Computed values

Within PBEsol, the band of the N-N stretch of NH2 bonded to N (mixed with the skeletal bend at Mo bonded to four F and two N; one mode per cell) at the reacting site after the step N-MoF5* + N2H4 → N-MoF4(NHNH2)* + HF (earlier: MoF6 binds at N-H and loses F as HF; one surface proton had also moved) on β-Si3N4(0001) with 6.0 NH2/nm² and 6.0 NH/nm² (1.5 nm² per periodic cell) (remark: not checked against measurements; the product may have lower forms) is found to have an integrated IR absorption intensity per cell, polarised along the surface normal of 15 km/mol. The band of the wag of CH2 bonded to C and N (mixed with the umbrella of CH3 bonded to C; 3 modes per cell) at the reacting site after the step N-H* + Hf(NEtMe)4 → N-Hf(NEtMe)3* + HNEtMe on α-cristobalite SiO2(101) with 4.9 NH2 per nm² (1.6 nm² cell) was studied in r2SCAN+rVV10 (remark: not checked against measurements; one of several forms of this termination; the product may have lower forms), where its integrated IR absorption intensity per cell, polarised along the surface normal equals 4.6 km/mol. Within r2SCAN+rVV10, the band of the Si-H stretch of SiH bonded to Ge and two Si (one mode per cell) at the reacting site after the step SiH4(g) → SiH3* + H* (at the two atoms of one dimer (bare Si and bare Ge)) on (001) face of silicon (2×1 structure, rest of the surface covered with H) (2.4 nm² per periodic cell) (remark: not checked against measurements; this method's intensities are noisy on Si and Ge, and weak ones by twofold or more; the product may have lower forms) is found to have an integrated IR absorption intensity per cell, polarised along the surface normal of 14 km/mol. The band of the antisymmetric C-H stretch of CH3 bonded to C (mixed with the antisymmetric C-H stretch of CH2 bonded to C and S; the lower in wavenumber of 2 such; one mode per cell) at the reacting site after the step EtSH → SEt* + H* (EtSH dissociates at a bond to H) on bare copper (111) substrate (0.9 nm² per periodic cell) was studied in rev-vdW-DF2 (remark: not checked against measurements; the product may have lower forms), where its integrated IR absorption intensity per cell, polarised along the surface normal equals 5.0 km/mol. Within r2SCAN+rVV10, the band of the Al-N stretch of N bonded to Al and two C (mixed with the motion of the slab's own bonds; one mode per cell) at the reacting site after the step SiMe3(NMe2) → SiMe3* + NMe2* on bare AlN(10-10) (0.9 nm² per periodic cell) (remark: not checked against measurements; the product may have lower forms) is found to have an integrated IR absorption intensity per cell, polarised along the surface normal of 3.1 km/mol. The band of the umbrella of CH3 bonded to N (6 modes per cell) at the reacting site after the step O-H* + Hf(NMe2)4 → O-Hf(NMe2)3* + HNMe2 on (OH + H)/Ge(100)-(2×1) with one pair on every dimer and all pairs oriented alike along the row (1.3 nm² per periodic cell) was studied in PBEsol (remark: not checked against measurements; the product may have lower forms; rough, from few k-points), where its infrared band strength per cell, summed over the two in-plane axes equals 22 km/mol. The band of the antisymmetric Hf-O stretch of OH bonded to two Hf (mixed with the skeletal bend at Hf bonded to N and six O; 4 modes per cell) on aminated monoclinic HfO2(001), with 3.8 bridging NH2 and 3.8 bridging OH per nm² (1.1 nm² per periodic cell) was studied in PBEsol (remark: not checked against measurements; less sure, as it couples to atoms that were held), where its integrated IR absorption intensity per cell, polarised along the surface normal equals 4.8 km/mol. Within PBEsol, the band of the Si-H stretch of SiH bonded to two Ge and Si (one mode per cell) at the reacting site before the step Si-H* + MoO2Cl2 → Si-MoO2Cl* + HCl on Si0.5Ge0.5(100)-(2×1), with one H on each dimer atom (1.2 nm² cell) (remark: not checked against measurements; one random arrangement of the alloy) is found to have an integrated IR absorption intensity per cell, polarised along the surface normal of 15 km/mol. Within rev-vdW-DF2, the band of the torsion of CH3 bonded to Si (2 modes per cell) at the reacting site after the step Si-H* + SiMe3(NMe2) → Si-SiMe3* + HNMe2 on 4H-SiC(0001):H (1 H per top Si) (1.0 nm² per periodic cell) (remark: not checked against measurements; the product may have lower forms; less sure, as it couples to atoms that were held) is found to have an integrated IR absorption intensity per cell, polarised along the surface normal of 4.3 km/mol. Within PBEsol, the band of the bend of OH bonded to three Zn (the lower in wavenumber of 2 such; one mode per cell) on hydroxylated wurtzite ZnO(0001), with 5.6 bridging OH per nm² (1.1 nm² cell) (remark: not checked against measurements; the slab has an unscreened polarization field) is found to have an integrated IR absorption intensity per cell, polarised along the surface normal of 0.0 km/mol. The band of the bend of OH bonded to Si (the highest in wavenumber of 3 such; 2 modes per cell) on amorphous Si2N2O with 1.7 NH2, 3.4 OH and 3.4 NH per nm² (1.2 nm² cell) was studied in PBEsol (remark: not checked against measurements; one small patch, and a learned potential made the glass; rough, from few k-points), where its infrared band strength per cell, summed over the two in-plane axes equals 150 km/mol. Within PBEsol, the band of the antisymmetric C-H stretch of CH2 bonded to C and S (mixed with the antisymmetric C-H stretch of CH3 bonded to C; one mode per cell) at the reacting site after the step EtSH → SEt* + H* (EtSH dissociates at a bond to H) on bare molybdenum (110) substrate (1.1 nm² per periodic cell) (remark: not checked against measurements; the product may have lower forms) is found to have an integrated IR absorption intensity per cell, polarised along the surface normal of 0.6 km/mol. Within r2SCAN+rVV10, the band of the symmetric C-H stretch of CH3 bonded to O (3 modes per cell) at the reacting site after the step O-H* + Hf(OMe)4 → O-Hf(OMe)3* + MeOH on α-Al2O3(0001) (hydroxylated, bridging OH: 15.3 nm⁻²) (1.4 nm² per periodic cell) (remark: not checked against measurements; the product may have lower forms) is found to have an integrated IR absorption intensity per cell, polarised along the surface normal of 72 km/mol. Within PBEsol, the band of the O-H stretch of weakly hydrogen-bonded OH bonded to three Mg (3 modes per cell) at the reacting site after the step O-H* + SiMe3(NMe2) → O-SiMe3* + HNMe2 on hydroxylated MgO(111), with 13.1 bridging OH per nm² (0.9 nm² per periodic cell) (remark: not checked against measurements; the product may have lower forms) is found to have an integrated IR absorption intensity per cell, polarised along the surface normal of 96 km/mol.